Within HSE, interstitial H near the interface of Al2O3 on As-terminated In0.5Ga0.5As(001) (9.2 Å into the In0.5Ga0.5As from interface 1, the upper As-terminated (001) face of In0.5Ga0.5As against Al2O3, bonded to 1 As + 1 In at charge +1, bonded to 1 Ga at charge -1) (remark: one site in one model; one charge is only metastable; its depth differs with its charge; this method missed its lab check) is found to have a transition level above valence band of In0.5Ga0.5As (+1/-1) of 0.77 eV, a transition level below conduction band of In0.5Ga0.5As (+1/-1) of -0.25 eV, a transition level above valence band of amorphous Al2O3 (+1/-1) of 4.83 eV and a transition level below conduction band of amorphous Al2O3 (+1/-1) of 0.61 eV.